DFT results

Q: What does r2SCAN meta-GGA give for LiMg2Ni (space group Fm-3m)?
A: The enthalpy of formation is -0.1 eV/atom.

Task: estimate the HSE06, as a correction to r2SCAN+rVV10 result for the Cr$_2$TiO$_8$(0001) surface (space group P-3m1).
Answer: HSE06 E$_{vac}$ − E$_{VBM}$ at the most stable surface 9.43 eV and electron affinity χ calculated with HSE06 6.65 eV